{"formula": "RbGeCl3", "sg": "R3m", "xc": "r²SCAN", "density [g/cm^3]": 2.75, "formation energy with respect to competing phases [meV per atom]": 35, "cohesive energy [eV atom⁻¹]": 3.18}
{"formula": "Cd2(AsO4)F", "sg": "C2/c, monoclinic", "xc": "HSE", "calculated minimum vertical gap between the valence and conduction bands [eV]": 3.89}
{"formula": "LaRhSi3", "sg": "I4mm, tetragonal", "xc": "r²SCAN", "αV/3 at 300 K (r2SCAN, full QHA) [×10⁻⁶ K⁻¹]": 10.1, "magnitude of negative relative to positive mode contributions to the thermal expansion coefficient at 300 K (r2SCAN) [%]": 0.0}
{"formula": "ice VIII (water)", "sg": "I4_1/amd, tetragonal", "xc": "rev-vdW-DF2", "formation enthalpy [eV atom⁻¹]": -1.01, "measured": "H2O (ice, P63/mmc): formation enthalpy -292.72 kJ/mol (298 K)"}
{"formula": "LiC8", "sg": "R3m, rhombohedral", "xc": "r²SCAN+rVV10", "volume [Å³ per atom]": 9.0}
{"formula": "WAl5", "sg": "P6_322, hexagonal", "xc": "r²SCAN", "rms Fermi velocity [10⁵ m/s]": 7.89}
{"formula": "Er6MgPb", "sg": "Fm-3m", "xc": "r²SCAN", "density [g/cm^3]": 9.12, "formation energy with respect to competing phases [meV per atom]": 72, "electronic DOS g(EF) [per eV per atom]": 0.81}
{"formula": "HgGaF4", "sg": "P-1", "xc": "HSE", "calculated E_gap [eV]": 4.18}
{"formula": "V3PN", "sg": "Cmcm", "xc": "r²SCAN+rVV10", "density [g/cm^3]": 6.02, "formation energy with respect to competing phases [meV per atom]": 18, "cohesive energy [eV atom⁻¹]": 5.73, "electronic DOS g(EF) [per eV per atom]": 0.62}
{"formula": "C15 LaRh2", "sg": "Fd-3m, cubic", "xc": "r²SCAN", "spin polarization of the current (negative for minority spin) [%]": 0.0}
{"formula": "LuIr2Be2", "sg": "I4/mmm, tetragonal", "case": "wavelength: 633, thickness: 10", "xc": "GGA-PBEsol", "plasma energy (minimum over polarisation directions) [eV]": 4.21, "second-largest principal plasma energy ħω_p as a fraction of the largest": 0.88, "optical reflectance for 633 nm light [%]": 60, "−Re(ε)/Im(ε) at a wavelength of 633 nm": 0.00, "lightness L*": 82, "CIELAB a*": -2}
{"formula": "HgZrV2O8", "sg": "I-4, tetragonal", "xc": "r²SCAN", "bulk modulus K [GPa]": 162}